First-principles data

## SrNaIn2 intermetallic (Fm-3m), -0.8% uniaxial strain along [110]
PET-OMat-S (machine-learned potential) results
mean atomic volume: 30.2 Å³ per atom